First-principles data

Task: estimate the GGA-PBE result for B2 Er1 Ni2 in C2/c, #15.
Answer: shear modulus of elasticity 68.4 GPa and Young's modulus E 180 GPa